DFT (r2SCAN) predicts that an additional O atom in a-Ta50N32O18 (one structural model, bottleneck (highest saddle) of the easiest percolating pathway, distances to Ta: 1.94, 2.01, 2.10 Å) (remark: a learned potential made the glass) has an imaginary vibrational frequency of O in the fixed host (lowest of three modes) of 234 cm⁻¹, a frequency of the second-lowest of the three oxygen vibrational modes with the host held fixed of 464 cm^-1 and an O vibrational frequency (frozen host, highest of three modes) of 732 cm^-1.
DFT (r2SCAN) predicts that an additional O atom in a-WSi2 (in one cell, at the highest saddle of the easiest endless path, with nearby atoms Si 1.76, Si 1.92, W 2.42, W 2.47, W 2.66 Å away) (remark: a learned potential made the glass) has an imaginary vibrational frequency of O in the fixed host (lowest of three modes) of 295 cm⁻¹, a frequency of the second-lowest of the three oxygen vibrational modes with the host held fixed of 278 cm^-1 and an O vibrational frequency (frozen host, highest of three modes) of 445 cm^-1.
DFT (r2SCAN) predicts that an additional O atom in a-Ta75Si25 (in one cell, at the highest saddle of the easiest endless path, with nearby atoms Ta 2.02, Ta 2.10, Ta 2.19, Ta 2.57 Å away) (remark: a learned potential made the glass) has an imaginary vibrational frequency of O in the fixed host (lowest of three modes) of 202 cm⁻¹, a frequency of the second-lowest of the three oxygen vibrational modes with the host held fixed of 420 cm^-1 and an O vibrational frequency (frozen host, highest of three modes) of 528 cm^-1.
DFT (r2SCAN) gives an additional O atom in a-Ru50Ta50 (one structural model, bottleneck (highest saddle) of the easiest percolating pathway, distances to Ta: 2.00, 2.00, 2.02 Å) (remark: a learned potential made the glass) an imaginary vibrational frequency of O in the fixed host (lowest of three modes) of 175 cm⁻¹, a frequency of the second-lowest of the three oxygen vibrational modes with the host held fixed of 514 cm^-1 and an O vibrational frequency (frozen host, highest of three modes) of 639 cm^-1.